Calculated properties

Compound, System, Functional, Remark, Quadrupole coupling C_Q of ¹⁷O [MHz]
amorphous In-Ga-Zn oxide (In:Ga:Zn = 5:1:3), "O atom (bonded to 3 In and 1 Zn; 3.36 Å from the defect) at an O vacancy holding one H (charge -1; as H on metal; the missing O was bonded to 4 In; nearest metals In at 1.7 Å, In at 1.8 Å, In at 2.2 Å, In at 2.4 Å and Zn at 3.2 Å)", HSE06 on r²SCAN geometries, "such values missed their lab check; a learned potential made the glass; it may ionize in a larger cell; metals trap two of the electrons, and in HSE06 such forms are almost never as stable as charge +1", 1.45